strontium metavanadate (SrV2O6) (C2/m) / DFT (r2SCAN) / density: 3.43 g cm⁻³ / signed distance to the hull of all other phases (positive above): 18 meV atom⁻¹ / cohesive energy E_c: 5.93 eV per atom
ScGaP2S6 (R3) / r2SCAN+rVV10 / density: 2.49 g cm⁻³ / signed distance to the hull of all other phases (positive above): 151 meV atom⁻¹ / cohesive energy E_c: 4.02 eV per atom
ScGaCl4 (P2/c) / r2SCAN+D4 / density: 2.64 g cm⁻³
Cu2MgSiTe4 (P-42m) / r2SCAN+rVV10 / density: 5.23 g cm⁻³ / signed distance to the hull of all other phases (positive above): 57 meV atom⁻¹ / cohesive energy E_c: 3.40 eV per atom
iridarsenite (iridium diarsenide) (P21/c) / DFT (r2SCAN) / density: 10.73 g cm⁻³ / signed distance to the hull of all other phases (positive above): -115 meV atom⁻¹ / cohesive energy E_c: 4.84 eV per atom; vs observed: density 10.92 g/cm³ (iridarsenite)
Hg3I (P-62m) / r2SCAN+rVV10 / density: 9.15 g cm⁻³ / signed distance to the hull of all other phases (positive above): 143 meV atom⁻¹ / cohesive energy E_c: 0.92 eV per atom / D(E_F): 0.46 per eV per atom
KMg2In4 (P4/mmm) / DFT (r2SCAN) / density: 4.38 g cm⁻³ / signed distance to the hull of all other phases (positive above): 84 meV atom⁻¹ / cohesive energy E_c: 2.12 eV per atom / D(E_F): 0.39 per eV per atom
Rh3Pd3AsTe2 (P-62m) / DFT (PBE) / density: 10.46 g cm⁻³ / signed distance to the hull of all other phases (positive above): 66 meV atom⁻¹ / cohesive energy E_c: 4.31 eV per atom / D(E_F): 0.83 per eV per atom
MgS3 (Fdd2) / DFT (r2SCAN) / density: 2.45 g cm⁻³ / signed distance to the hull of all other phases (positive above): 178 meV atom⁻¹ / cohesive energy E_c: 3.30 eV per atom
arsenic pentasulfide (As4S10) (I-43m), non-spin-polarized / r2SCAN+rVV10 / density: 1.97 g cm⁻³ / cohesive energy E_c: 2.90 eV per atom
BaSb2Se4 (P21/c) / r2SCAN+rVV10 / density: 5.59 g cm⁻³ / signed distance to the hull of all other phases (positive above): -19 meV atom⁻¹ / cohesive energy E_c: 3.60 eV per atom
YRuPO (P4/nmm) / DFT (r2SCAN) / density: 6.31 g cm⁻³ / signed distance to the hull of all other phases (positive above): -46 meV atom⁻¹ / cohesive energy E_c: 6.40 eV per atom / D(E_F): 0.30 per eV per atom
potassium hexafluoroarsenate (KAsF6) (P3m1) / r2SCAN+rVV10 / density: 3.10 g cm⁻³ / signed distance to the hull of all other phases (positive above): 27 meV atom⁻¹
Ba2AcAu3Si3 (P-6m2) / DFT (r2SCAN) / density: 8.17 g cm⁻³ / signed distance to the hull of all other phases (positive above): 26 meV atom⁻¹ / cohesive energy E_c: 4.29 eV per atom / D(E_F): 0.50 per eV per atom
Na3N (Pm-3m) / r2SCAN+rVV10 / density: 1.33 g cm⁻³ / signed distance to the hull of all other phases (positive above): 260 meV atom⁻¹ / cohesive energy E_c: 1.86 eV per atom / D(E_F): 0.11 per eV per atom
TiRe2 (P-3m1) / DFT (r2SCAN) / density: 15.65 g cm⁻³ / cohesive energy E_c: 6.92 eV per atom / D(E_F): 0.57 per eV per atom